| Crystal | Symmetry | Method | Remark | Enthalpy of mixing ΔH_mix from the P42/mnm end members ZnO and MgO [meV atom⁻¹] |
|---|---|---|---|---|
| ordered Mg0.5Zn0.5O | #65 | WC | doubtful: it includes the strain energy of another functional's geometry | -5.347 |